Relaxed structures from a DFT study of one H2 molecule in amorphous ZrSiO4

They can include metastable forms, forms that only their symmetry keeps from distorting, and reference structures, such as a clean host or a free molecule. Many lattices were held, and may come from another functional. Learned potentials proposed many of the starting structures, and made any amorphous part.

A cell of the film with one added H2 (2 H, 72 O, 18 Si and 18 Zr atoms), relaxed in r2SCAN+rVV10:
110
Lattice="11.0825 0.2648 -0.0684 0.2659 10.9718 -0.0419 -0.0773 -0.031 11.6373" pbc="T T T"
Zr 0.284 10.8 -0.001
O 0.738 8.185 0.378
O 9.771 4.081 0.722
O 4.656 3.516 0.771
O 1.258 5.118 0.875
Si 6.353 6.314 0.942
O 6.32 7.995 1.138
O 2.225 10.088 1.167
O 9.875 10.728 1.292
O 4.304 0.514 1.438
O 0.634 1.607 1.371
O 7.755 5.703 1.378
Zr 3.211 4.678 1.527
O 2.903 7.411 1.471
O 7.475 3.072 1.632
Si 1.743 8.545 1.583
Zr 5.783 2.001 1.665
Si 8.52 4.296 1.725
O 5.136 5.887 1.971
Si 3.419 10.725 2.131
O 2.363 3.179 2.524
Si 8.943 11.073 2.537
O 7.04 0.267 2.556
Si 1.39 1.941 2.811
O 0.965 8.774 2.954
O 3.737 9.355 3.007
Zr 4.345 7.387 3.143
O 9.096 4.575 3.235
O 2.339 0.647 3.292
O 9.236 1.434 3.296
O 5.155 2.621 3.412
O 3 5.715 3.423
O 9.829 7.179 3.706
O 8.969 9.832 3.677
O 0.541 4.871 3.758
Si 10.082 5.599 3.995
O 0.418 2.132 4.085
O 6.06 8.181 4.227
Zr 10.778 8.827 4.349
O 5.143 10.885 4.287
Zr 6.984 10.151 4.449
Si 1.771 5.601 4.5
Si 10.174 1.649 4.587
O 1.054 7.009 5
O 3.648 7.663 5.057
O 10.852 11.13 5.119
Zr 4.909 1.809 5.17
Zr 3.525 9.819 5.157
O 6.867 1.016 5.502
O 9.966 5.407 5.61
O 5.192 5.44 5.679
O 1.659 9.32 5.739
O 9.414 2.423 5.759
O 3.105 2.814 5.992
O 2.359 5.246 5.968
Zr 5.629 7.27 6.139
O 8.094 7.065 6.439
O 10.08 8.916 6.419
O 7.363 9.434 6.443
O 3.623 0.513 6.46
O 7.65 4.505 6.503
O 4.748 9.134 6.593
O 5.611 2.938 6.717
Si 8.789 5.576 6.673
Zr 7.693 2.553 6.779
Zr 2.045 7.328 6.793
Zr 4.099 4.439 6.981
Si 8.606 8.548 6.988
Zr 0.344 10.485 7.138
Si 2.745 1.703 7.185
H 0.601 3.873 7.17
O 1.269 1.076 7.339
H 0.387 3.326 7.632
O 3.719 6.597 7.649
O 0.773 6.364 7.998
O 6.014 7.464 8.139
O 9.697 0.506 8.246
O 9.39 5.593 8.182
O 1.526 9.011 8.158
Zr 5.666 9.515 8.367
O 3.321 2.45 8.504
O 8.527 2.747 8.59
O 8.619 8.634 8.595
O 6.407 0.186 8.909
Si 10.728 6.06 8.899
O 4.733 4.638 8.967
O 3.863 10.013 8.962
Si 9.261 1.57 9.411
Si 2.481 9.359 9.458
Zr 4.641 6.617 9.673
O 0.358 4.808 10.047
O 10.421 7.301 9.971
Si 9.37 8.584 10.047
O 2.807 7.848 10.086
O 5.593 8.533 10.295
O 10.164 9.918 10.344
O 1.675 10.418 10.328
Si 6.642 0.682 10.43
O 10.569 1.88 10.403
Zr 4.045 3.232 10.355
O 8.188 1.119 10.551
O 5.602 1.841 10.862
O 3.276 5.465 10.999
O 5.943 5.962 11.051
Zr 1.439 6.473 11.115
O 8.183 8.274 11.099
O 2.284 2.961 11.174
Si 6.695 8.835 11.45
O 6.745 10.455 11.508
Zr 0.335 3.277 11.594

A cell of the film with one added H2 (2 H, 72 O, 18 Si and 18 Zr atoms), relaxed in r2SCAN+rVV10:
110
Lattice="11.0825 0.2648 -0.0684 0.2659 10.9718 -0.0419 -0.0773 -0.031 11.6373" pbc="T T T"
Zr 0.289 10.787 0.007
O 0.763 8.139 0.372
O 4.634 3.533 0.776
O 9.794 4.058 0.761
O 1.268 5.113 0.852
Si 6.355 6.338 0.979
O 6.33 8.019 1.166
O 2.238 10.054 1.168
O 9.873 10.717 1.298
O 4.306 0.503 1.438
O 0.644 1.578 1.363
O 7.766 5.706 1.359
Zr 3.207 4.71 1.545
O 2.933 7.381 1.495
O 7.463 3.081 1.634
Si 1.761 8.507 1.579
Zr 5.773 2.006 1.657
Si 8.52 4.295 1.728
O 5.159 5.89 2.021
Si 3.423 10.709 2.132
O 2.35 3.183 2.491
Si 8.938 11.074 2.537
O 7.037 0.27 2.559
Si 1.396 1.934 2.798
O 0.972 8.741 2.945
O 3.741 9.35 3.025
O 9.08 4.588 3.242
Zr 4.347 7.382 3.182
O 2.344 0.646 3.283
O 9.237 1.44 3.284
O 5.143 2.626 3.404
O 3.002 5.706 3.458
O 9.83 7.188 3.704
O 8.967 9.838 3.684
O 0.541 4.881 3.75
Si 10.081 5.607 3.987
O 0.422 2.136 4.068
O 6.058 8.183 4.249
Zr 10.784 8.834 4.345
O 5.141 10.892 4.295
Si 1.762 5.597 4.524
Zr 6.986 10.155 4.459
Si 10.179 1.654 4.571
O 1.048 7.01 5.019
O 3.642 7.671 5.09
O 10.859 11.135 5.104
Zr 4.897 1.818 5.16
Zr 3.535 9.827 5.17
O 6.866 1.028 5.49
O 9.976 5.408 5.602
O 9.421 2.429 5.744
O 5.185 5.449 5.676
O 1.662 9.329 5.739
O 3.103 2.835 5.949
O 2.339 5.248 5.999
Zr 5.625 7.27 6.161
O 8.103 7.075 6.439
O 10.103 8.913 6.422
O 7.393 9.456 6.447
O 3.584 0.533 6.459
O 7.645 4.517 6.481
O 4.783 9.164 6.594
Zr 7.691 2.561 6.745
O 5.606 2.945 6.706
Si 8.791 5.582 6.651
Zr 2.037 7.332 6.808
Zr 4.096 4.442 6.987
Si 8.625 8.557 6.989
Zr 0.367 10.508 7.124
Si 2.718 1.749 7.157
O 1.228 1.16 7.32
O 3.73 6.621 7.642
O 0.809 6.354 8.068
O 9.407 5.569 8.15
O 6.025 7.47 8.158
O 1.531 9.023 8.158
O 9.718 0.448 8.263
Zr 5.679 9.524 8.38
O 3.308 2.525 8.457
O 8.558 2.694 8.539
O 8.626 8.632 8.597
O 6.396 0.207 8.915
Si 10.715 6.039 8.907
O 4.755 4.661 8.964
O 3.866 10.006 8.958
Si 9.275 1.536 9.399
Si 2.485 9.359 9.463
Zr 4.644 6.634 9.675
H 7.952 4.227 10.03
O 0.325 4.763 10.042
O 10.39 7.269 9.985
O 2.811 7.847 10.087
Si 9.362 8.569 10.056
O 5.587 8.551 10.312
O 1.68 10.415 10.335
Si 6.639 0.699 10.435
O 10.569 1.857 10.405
Zr 4.037 3.264 10.358
H 7.647 4.765 10.445
O 10.168 9.892 10.369
O 8.188 1.127 10.543
O 5.599 1.858 10.872
O 3.265 5.444 10.973
O 2.274 2.926 11.125
O 5.892 6.005 11.099
Zr 1.43 6.445 11.068
O 8.168 8.271 11.101
Si 6.69 8.849 11.466
O 6.751 10.47 11.513
Zr 0.34 3.252 11.596

A cell of the film with one added H2 (2 H, 72 O, 18 Si and 18 Zr atoms), relaxed in r2SCAN+rVV10:
110
Lattice="11.0825 0.2648 -0.0684 0.2659 10.9718 -0.0419 -0.0773 -0.031 11.6373" pbc="T T T"
Zr 0.278 10.795 0.001
O 0.73 8.186 0.384
O 9.746 4.081 0.615
O 4.661 3.518 0.778
O 1.249 5.105 0.872
Si 6.353 6.308 0.94
O 6.328 7.989 1.145
O 2.218 10.091 1.169
O 9.868 10.72 1.296
O 4.297 0.523 1.447
O 0.624 1.622 1.369
O 7.753 5.689 1.375
Zr 3.207 4.677 1.533
O 2.887 7.412 1.485
O 7.488 3.057 1.608
Si 1.731 8.551 1.591
Zr 5.785 2.002 1.673
Si 8.536 4.28 1.669
O 5.127 5.895 1.964
Si 3.409 10.732 2.135
O 2.372 3.173 2.53
Si 8.937 11.063 2.543
O 7.034 0.262 2.565
Si 1.38 1.948 2.811
O 0.951 8.786 2.958
O 3.727 9.361 3.009
O 9.191 4.527 3.148
Zr 4.339 7.395 3.142
O 2.323 0.65 3.291
O 9.226 1.426 3.3
O 5.181 2.637 3.425
O 3.018 5.713 3.437
O 9.84 7.153 3.69
O 8.959 9.821 3.683
O 0.577 4.866 3.761
H 7.296 6.12 3.923
Si 10.108 5.57 3.965
O 0.405 2.139 4.083
H 6.988 5.516 4.237
O 6.03 8.23 4.237
O 5.129 10.905 4.292
Zr 10.767 8.812 4.351
Si 1.788 5.605 4.517
Zr 6.973 10.163 4.46
Si 10.163 1.654 4.588
O 1.058 7.012 5.003
O 3.647 7.662 5.064
O 10.847 11.137 5.122
Zr 4.896 1.822 5.178
Zr 3.528 9.824 5.16
O 6.851 1.014 5.521
O 9.948 5.362 5.574
O 5.173 5.439 5.723
O 1.659 9.332 5.738
O 9.396 2.424 5.759
O 3.096 2.826 5.986
O 2.36 5.255 5.991
Zr 5.623 7.274 6.148
O 8.114 7.057 6.447
O 10.08 8.923 6.418
O 3.585 0.52 6.464
O 7.64 4.5 6.522
O 7.358 9.423 6.454
O 4.737 9.138 6.61
O 5.6 2.934 6.736
Si 8.797 5.56 6.66
Zr 7.682 2.548 6.796
Zr 2.052 7.347 6.797
Zr 4.081 4.437 7.012
Si 8.61 8.544 6.993
Zr 0.347 10.507 7.134
Si 2.719 1.723 7.179
O 1.225 1.145 7.334
O 3.714 6.609 7.673
O 0.769 6.385 7.985
O 6.015 7.465 8.143
O 9.686 0.495 8.243
O 9.426 5.554 8.158
O 1.539 9.036 8.157
Zr 5.672 9.516 8.377
O 3.308 2.471 8.496
O 8.52 2.738 8.603
O 8.626 8.621 8.6
O 6.417 0.184 8.92
Si 10.742 6.057 8.889
O 4.726 4.641 8.99
O 3.873 10.025 8.983
Si 9.262 1.56 9.411
Si 2.486 9.371 9.467
Zr 4.636 6.624 9.682
O 0.398 4.8 10.016
O 10.419 7.279 9.978
O 2.802 7.858 10.095
Si 9.375 8.57 10.051
O 5.598 8.532 10.304
O 10.171 9.905 10.343
O 1.675 10.427 10.336
Si 6.652 0.676 10.442
O 10.578 1.864 10.392
Zr 4.056 3.223 10.365
O 8.2 1.107 10.563
O 5.608 1.834 10.871
O 3.277 5.479 11.021
O 5.949 5.963 11.048
Zr 1.44 6.473 11.124
O 8.189 8.267 11.105
O 2.297 2.955 11.176
Si 6.703 8.83 11.458
O 6.752 10.449 11.52
Zr 0.339 3.267 11.565

A cell of the film with one added H2 (2 H, 72 O, 18 Si and 18 Zr atoms), relaxed in r2SCAN+rVV10:
110
Lattice="11.0825 0.2648 -0.0684 0.2659 10.9718 -0.0419 -0.0773 -0.031 11.6373" pbc="T T T"
Zr 0.295 10.783 0.001
O 0.787 8.25 0.327
O 9.77 4.072 0.731
O 4.656 3.514 0.768
O 1.272 5.111 0.871
Si 6.339 6.304 0.944
H 9.892 6.581 0.904
O 6.328 7.986 1.138
O 2.233 10.108 1.184
H 10.118 7.161 1.309
O 9.876 10.72 1.292
O 0.637 1.606 1.377
O 7.719 5.658 1.39
O 4.314 0.506 1.456
Zr 3.212 4.677 1.532
O 2.899 7.41 1.467
O 7.49 3.037 1.642
Si 1.756 8.56 1.575
Zr 5.782 1.997 1.663
Si 8.518 4.273 1.738
O 5.118 5.889 1.972
Si 3.423 10.732 2.154
O 2.362 3.18 2.528
Si 8.944 11.066 2.537
O 7.04 0.255 2.558
Si 1.387 1.944 2.817
O 0.93 8.742 2.925
O 3.715 9.35 3.022
O 9.092 4.576 3.244
Zr 4.336 7.384 3.157
O 2.342 0.658 3.309
O 9.235 1.43 3.295
O 5.161 2.62 3.411
O 2.995 5.715 3.43
O 8.972 9.828 3.68
O 0.533 4.883 3.757
O 9.803 7.179 3.791
Si 10.074 5.592 4.023
O 0.409 2.138 4.087
O 6.051 8.175 4.225
O 5.136 10.88 4.288
Zr 10.784 8.835 4.366
Zr 6.984 10.147 4.449
Si 1.765 5.599 4.508
Si 10.166 1.652 4.588
O 1.059 7.013 5.006
O 3.646 7.662 5.074
O 10.847 11.133 5.122
Zr 4.903 1.806 5.165
Zr 3.524 9.821 5.171
O 6.86 1.005 5.505
O 9.976 5.355 5.634
O 5.194 5.439 5.675
O 1.65 9.326 5.73
O 9.4 2.42 5.761
O 3.106 2.824 5.96
O 2.353 5.244 5.977
Zr 5.628 7.266 6.144
O 10.092 8.923 6.435
O 7.371 9.417 6.434
O 3.588 0.521 6.461
O 7.642 4.499 6.524
O 8.117 7.05 6.451
O 4.759 9.144 6.598
O 5.604 2.93 6.715
Si 8.796 5.556 6.69
Zr 7.684 2.544 6.788
Zr 2.045 7.329 6.798
Zr 4.097 4.437 6.978
Si 8.616 8.54 6.988
Zr 0.348 10.509 7.141
Si 2.719 1.733 7.16
O 1.226 1.147 7.315
O 3.727 6.599 7.643
O 0.779 6.354 7.999
O 6.02 7.458 8.14
O 9.403 5.563 8.196
O 1.542 9.03 8.15
O 9.695 0.504 8.25
Zr 5.681 9.512 8.372
O 3.299 2.491 8.473
O 8.519 2.738 8.597
O 8.611 8.637 8.595
O 6.415 0.189 8.906
Si 10.733 6.061 8.906
O 4.739 4.637 8.964
O 3.879 10.021 8.967
Si 9.26 1.566 9.419
Si 2.494 9.367 9.457
Zr 4.645 6.615 9.666
O 10.426 7.312 9.963
Si 9.37 8.591 10.042
O 0.364 4.81 10.053
O 2.815 7.849 10.072
O 5.594 8.526 10.297
O 10.161 9.927 10.337
O 1.689 10.43 10.324
Si 6.641 0.681 10.431
O 10.568 1.874 10.41
Zr 4.041 3.233 10.351
O 8.184 1.119 10.56
O 5.592 1.835 10.856
O 3.274 5.464 10.992
O 5.936 5.958 11.051
Zr 1.449 6.48 11.12
O 8.184 8.28 11.093
O 2.283 2.946 11.163
Si 6.696 8.831 11.451
O 6.737 10.452 11.507
Zr 0.337 3.268 11.596

A cell of the film with one added H2 (2 H, 72 O, 18 Si and 18 Zr atoms), relaxed in r2SCAN+rVV10:
110
Lattice="11.0825 0.2648 -0.0684 0.2659 10.9718 -0.0419 -0.0773 -0.031 11.6373" pbc="T T T"
Zr 0.334 10.774 -0.005
O 0.805 8.123 0.362
O 9.833 4.047 0.741
O 4.668 3.518 0.759
O 1.313 5.091 0.84
Si 6.399 6.331 0.964
O 6.373 8.011 1.149
O 2.284 10.038 1.154
O 7.811 5.699 1.342
O 9.916 10.701 1.282
O 4.349 0.489 1.423
O 0.687 1.564 1.35
Zr 3.25 4.7 1.537
O 2.975 7.362 1.482
Zr 5.817 1.994 1.636
O 7.504 3.073 1.614
Si 1.807 8.492 1.567
Si 8.561 4.286 1.709
O 5.205 5.879 2.006
Si 3.469 10.693 2.118
O 7.079 0.257 2.542
O 2.395 3.168 2.478
Si 8.979 11.058 2.52
Si 1.441 1.919 2.785
O 1.02 8.729 2.933
O 3.787 9.333 3.009
O 9.123 4.574 3.224
Zr 4.394 7.368 3.172
O 2.389 0.629 3.269
O 9.282 1.424 3.267
O 5.189 2.616 3.382
O 3.048 5.689 3.449
O 0.584 4.863 3.74
O 9.873 7.171 3.688
O 9.008 9.821 3.666
Si 10.123 5.591 3.974
O 0.467 2.118 4.055
O 6.101 8.162 4.235
Zr 10.825 8.818 4.326
O 5.185 10.879 4.274
Zr 7.027 10.139 4.445
Si 1.805 5.58 4.512
Si 10.222 1.636 4.555
O 1.092 6.995 5.001
Zr 4.944 1.806 5.139
O 3.685 7.657 5.079
O 10.9 11.116 5.087
Zr 3.579 9.813 5.154
O 6.911 1.014 5.47
O 10.016 5.395 5.59
O 9.464 2.412 5.726
O 5.223 5.43 5.665
O 1.71 9.315 5.731
O 3.146 2.82 5.916
O 2.379 5.232 5.989
Zr 5.662 7.249 6.151
O 3.629 0.522 6.44
O 8.143 7.061 6.428
O 10.152 8.892 6.404
O 7.447 9.449 6.429
O 7.687 4.501 6.469
Si 8.831 5.568 6.642
O 4.841 9.158 6.568
Zr 7.736 2.546 6.73
O 5.648 2.927 6.691
Zr 2.074 7.316 6.794
Zr 4.133 4.419 6.976
Si 8.671 8.543 6.972
Si 2.757 1.738 7.127
Zr 0.408 10.489 7.108
O 1.27 1.143 7.296
O 3.772 6.613 7.626
O 0.844 6.332 8.047
O 9.44 5.556 8.144
O 6.064 7.46 8.144
O 1.56 9.001 8.15
O 9.761 0.429 8.248
O 3.346 2.53 8.42
Zr 5.717 9.516 8.361
O 8.615 2.68 8.517
O 8.674 8.621 8.58
O 6.434 0.198 8.895
O 4.794 4.65 8.949
Si 10.753 6.026 8.895
O 3.899 9.989 8.932
Si 9.321 1.519 9.383
Si 2.522 9.341 9.447
Zr 4.682 6.623 9.658
O 0.364 4.753 10.033
O 10.436 7.259 9.971
Si 9.406 8.559 10.04
H 7.937 4.121 10.08
O 2.85 7.83 10.075
Zr 4.071 3.251 10.342
O 5.624 8.545 10.295
O 1.724 10.399 10.324
Si 6.678 0.691 10.415
O 10.612 1.839 10.392
H 7.556 4.655 10.434
O 10.212 9.881 10.355
O 8.226 1.119 10.522
O 5.635 1.847 10.853
O 3.305 5.425 10.958
O 2.307 2.896 11.091
O 5.931 5.999 11.084
Zr 1.471 6.43 11.059
O 8.208 8.262 11.082
Si 6.731 8.841 11.447
O 6.794 10.462 11.495
Zr 0.38 3.235 11.582

A cell of the film with one added H2 (2 H, 72 O, 18 Si and 18 Zr atoms), relaxed in r2SCAN+rVV10:
110
Lattice="11.027 0.1144 0.3811 0.112 11.259 0.0168 0.3667 0.0094 11.611" pbc="T T T"
Zr 6.85 9.533 0.316
Zr 1.804 8.16 0.524
O 3.091 1.884 0.815
Si 8.859 4.543 0.765
Zr 9.824 7.771 0.799
O 6.302 1.725 0.928
Zr 10.132 1.744 1.031
O 2.212 4.189 0.998
O 3.672 7.161 1.074
O 4.954 9.978 1.132
O 7.436 4.886 1.443
Zr 3.407 11.055 1.425
O 0.63 6.529 1.462
O 7.923 8.365 1.563
O 0.118 0.276 1.821
O 10.063 3.92 1.76
O 11.098 9.06 1.969
O 7.191 10.706 2.084
Si 7.03 1.054 2.179
O 2.659 9.382 2.213
Zr 0.595 4.821 2.371
O 8.57 1.56 2.492
O 5.141 4.307 2.474
Zr 3.47 3.268 2.589
Si 6.417 5.311 2.633
O 5.902 6.853 2.683
Zr 4.331 8.185 2.803
O 4.057 1.124 2.917
Si 10.962 10.259 3.034
O 1.354 2.836 3.068
O 2.497 5.043 3.427
O 9.382 10.222 3.483
O 8.937 7.301 3.62
Zr 7.644 8.94 3.622
O 6.49 1.411 3.722
O 5.481 9.406 3.858
O 7.368 5.105 3.975
O 0.732 9.957 4.07
Si 4.931 1.385 4.27
O 10.127 5.056 4.314
O 3.288 7.442 4.271
Si 8.704 5.934 4.427
Zr 8.719 0.712 4.534
Si 0.904 2.18 4.512
O 10.482 1.608 4.673
O 4.419 2.881 4.655
Si 2.772 5.99 4.73
O 2.144 1.225 4.928
O 7.451 10.484 5.202
O 1.274 6.149 5.399
O 6.961 7.999 5.368
O 4.706 0.389 5.492
O 0.779 3.343 5.642
O 3.852 5.333 5.712
Zr 5.676 9.632 5.957
Si 11.293 10.032 6.023
O 8.69 6.055 6.063
O 9.795 10.639 6.073
O 8.16 1.473 6.287
Zr 10.437 4.821 6.518
Zr 2.788 0.357 6.588
Zr 4.654 3.814 6.644
O 11.303 8.528 6.601
O 1.133 10.851 6.614
O 3.707 9.787 6.689
Si 0.977 7.074 6.773
O 6.569 3.391 6.862
Zr 7.38 7.271 7.285
Si 7.914 2.662 7.368
O 5.483 8.095 7.441
O 3.565 2.236 7.539
O 9.174 3.649 7.451
O 2.376 7.211 7.5
Zr 8.439 10.869 7.584
O 6.321 10.905 7.711
O 10.928 6.201 7.855
O 8.216 8.901 7.853
O 4.75 4.68 8.41
Zr 3.634 8.465 8.395
O 7.873 1.671 8.676
O 6.988 5.997 8.783
O 1.991 9.544 8.905
O 9.819 10.905 8.971
O 2.482 0.746 9.181
Si 3.615 1.931 9.15
Si 5.766 11.028 9.247
O 5.074 1.309 9.53
Si 5.927 5.005 9.49
O 4.62 9.984 9.468
H 1.067 5.314 9.947
H 1.814 5.326 9.941
O 6.64 3.667 10.047
Si 1.968 10.68 9.995
O 3.234 3.139 10.127
O 7.009 11.002 10.322
O 3.569 7.662 10.361
Si 9.972 10.754 10.538
O 0.473 11.035 10.553
Zr 7.478 2.049 10.68
O 5.225 5.626 10.822
O 0.726 7.997 10.863
Si 4.838 7.118 11.243
O 6.176 8.022 11.2
O 9.33 9.396 11.156
O 9.153 0.724 11.386
O 1.054 2.372 11.352
O 2.701 10.317 11.41
O 9.055 3.2 11.469
Si 2.526 2.941 11.578
O 9.759 5.938 11.773

A cell of the film with one added H2 (2 H, 72 O, 18 Si and 18 Zr atoms), relaxed in r2SCAN+rVV10:
110
Lattice="11.027 0.1144 0.3811 0.112 11.259 0.0168 0.3667 0.0094 11.611" pbc="T T T"
Zr 6.859 9.545 0.31
Zr 1.816 8.168 0.526
O 3.106 1.896 0.806
Si 8.866 4.548 0.778
Zr 9.835 7.776 0.807
O 6.31 1.736 0.927
Zr 10.14 1.75 1.038
O 2.224 4.205 0.993
O 3.684 7.169 1.075
O 4.963 9.989 1.123
Zr 3.418 11.064 1.424
O 7.444 4.892 1.455
O 0.64 6.538 1.473
O 7.93 8.378 1.555
O 0.125 0.282 1.824
O 10.067 3.921 1.772
O 11.111 9.069 1.966
O 7.194 10.716 2.084
Si 7.034 1.064 2.179
O 2.67 9.395 2.216
Zr 0.602 4.828 2.374
O 8.576 1.565 2.493
O 5.147 4.331 2.483
Zr 3.481 3.282 2.587
Si 6.428 5.33 2.644
O 5.919 6.873 2.69
Zr 4.336 8.194 2.805
O 4.065 1.137 2.913
Si 10.97 10.264 3.037
O 1.364 2.839 3.057
O 2.499 5.047 3.433
O 9.389 10.226 3.48
O 8.947 7.318 3.606
Zr 7.644 8.95 3.615
O 6.495 1.424 3.722
O 5.48 9.422 3.858
O 7.378 5.127 3.987
O 0.736 9.957 4.074
Si 4.935 1.397 4.269
O 10.137 5.077 4.311
O 3.288 7.451 4.266
Si 8.717 5.959 4.426
Zr 8.726 0.713 4.532
Si 0.912 2.186 4.503
O 10.493 1.608 4.671
O 4.419 2.893 4.65
Si 2.778 6 4.731
O 2.153 1.234 4.924
O 7.454 10.494 5.192
O 1.285 6.159 5.408
O 6.966 8.012 5.365
O 4.711 0.403 5.493
O 0.782 3.354 5.628
O 3.866 5.348 5.707
Zr 5.681 9.647 5.956
Si 11.3 10.037 6.03
O 8.718 6.097 6.061
O 9.798 10.635 6.074
O 0.296 8.422 6.238
O 8.171 1.472 6.286
Zr 10.449 4.839 6.514
Zr 2.792 0.371 6.588
Zr 4.648 3.822 6.643
O 1.134 10.87 6.615
O 3.713 9.802 6.693
Si 0.995 7.079 6.787
O 6.553 3.372 6.852
Zr 7.387 7.286 7.283
Si 7.911 2.668 7.354
O 9.15 3.68 7.405
O 5.492 8.113 7.441
O 3.561 2.245 7.539
O 2.398 7.215 7.508
Zr 8.448 10.879 7.591
O 6.33 10.923 7.709
O 10.953 6.198 7.869
O 8.221 8.912 7.861
O 4.761 4.683 8.408
Zr 3.646 8.479 8.401
H 11.056 2.263 8.648
O 7.895 1.691 8.674
O 6.995 6.005 8.774
O 1.998 9.553 8.908
O 9.833 10.914 8.971
O 2.507 0.748 9.196
Si 3.622 1.946 9.152
Si 5.775 11.048 9.246
H 11.29 2.587 9.28
O 5.085 1.332 9.526
Si 5.936 5.014 9.487
O 4.634 10 9.473
O 6.653 3.68 10.048
Si 1.979 10.688 9.999
O 3.219 3.161 10.116
O 7.023 11.019 10.316
O 3.581 7.678 10.364
Si 9.986 10.764 10.539
O 0.486 11.049 10.555
Zr 7.492 2.062 10.68
O 5.233 5.637 10.818
O 0.74 7.985 10.867
Si 4.849 7.129 11.244
O 6.188 8.032 11.197
O 9.347 9.404 11.154
O 9.164 0.733 11.387
O 1.06 2.391 11.362
O 2.707 10.318 11.415
O 9.064 3.208 11.476
Si 2.537 2.953 11.579
O 9.77 5.942 11.787

A cell of the film with one added H2 (2 H, 72 O, 18 Si and 18 Zr atoms), relaxed in r2SCAN+rVV10:
110
Lattice="11.027 0.1144 0.3811 0.112 11.259 0.0168 0.3667 0.0094 11.611" pbc="T T T"
Zr 6.853 9.547 0.327
Zr 1.809 8.173 0.536
O 3.101 1.901 0.821
Si 8.857 4.552 0.782
Zr 9.828 7.778 0.811
O 6.302 1.739 0.939
Zr 10.131 1.754 1.043
O 2.214 4.209 1.006
O 3.675 7.174 1.085
O 4.956 9.995 1.137
Zr 3.41 11.069 1.437
O 7.435 4.897 1.459
O 0.63 6.541 1.483
O 7.927 8.379 1.572
O 0.116 0.287 1.831
O 10.059 3.929 1.778
O 11.101 9.073 1.975
O 7.189 10.718 2.097
Si 7.029 1.066 2.189
O 2.663 9.396 2.226
Zr 0.59 4.831 2.387
O 8.569 1.57 2.502
O 5.14 4.328 2.492
Zr 3.471 3.285 2.6
Si 6.42 5.327 2.651
O 5.908 6.87 2.7
Zr 4.329 8.195 2.817
O 4.06 1.14 2.925
Si 10.961 10.27 3.044
O 1.354 2.842 3.063
O 2.491 5.05 3.445
O 9.381 10.229 3.493
O 8.938 7.313 3.632
Zr 7.641 8.948 3.633
O 6.492 1.425 3.733
O 5.477 9.418 3.87
O 7.371 5.119 3.993
O 0.731 9.971 4.08
Si 4.932 1.4 4.28
O 10.129 5.069 4.332
O 3.28 7.452 4.28
Si 8.708 5.948 4.446
Zr 8.717 0.719 4.543
Si 0.903 2.19 4.509
O 10.482 1.615 4.679
O 4.417 2.895 4.665
Si 2.768 6.002 4.745
O 2.145 1.237 4.928
O 7.449 10.493 5.209
O 1.272 6.161 5.419
O 6.959 8.01 5.381
O 4.707 0.404 5.501
O 0.779 3.358 5.633
O 3.852 5.349 5.723
Zr 5.675 9.645 5.969
Si 11.294 10.051 6.035
O 8.7 6.076 6.081
O 9.793 10.65 6.084
O 0.285 8.434 6.234
O 8.154 1.478 6.295
Zr 10.446 4.834 6.543
Zr 2.788 0.375 6.591
O 1.129 10.877 6.624
Zr 4.647 3.827 6.655
O 3.704 9.803 6.699
Si 0.978 7.093 6.79
O 6.558 3.394 6.866
Zr 7.381 7.286 7.299
Si 7.905 2.671 7.371
O 9.159 3.663 7.441
O 3.556 2.249 7.548
O 2.379 7.227 7.516
O 5.483 8.114 7.457
Zr 8.438 10.883 7.597
O 6.319 10.922 7.722
O 10.928 6.226 7.875
O 8.216 8.916 7.868
H 0.459 3.08 8.426
O 4.752 4.687 8.422
Zr 3.633 8.484 8.41
O 7.873 1.687 8.685
H 0.694 3.714 8.745
O 6.988 6.008 8.793
O 1.987 9.561 8.919
O 9.82 10.923 8.982
O 2.478 0.765 9.202
Si 3.607 1.953 9.162
Si 5.761 11.051 9.257
O 5.068 1.333 9.539
Si 5.928 5.017 9.501
O 4.614 10.008 9.479
Si 1.967 10.697 10.01
O 3.218 3.167 10.133
O 6.642 3.682 10.06
O 7.006 11.02 10.332
O 3.573 7.68 10.374
Si 9.973 10.767 10.549
O 0.472 11.051 10.568
Zr 7.479 2.062 10.691
O 5.226 5.641 10.832
O 0.734 7.989 10.874
O 6.179 8.037 11.21
O 9.336 9.405 11.164
Si 4.841 7.133 11.254
O 9.149 0.733 11.399
O 1.055 2.389 11.375
O 2.698 10.329 11.425
O 9.055 3.21 11.483
Si 2.53 2.956 11.593
O 9.76 5.945 11.788
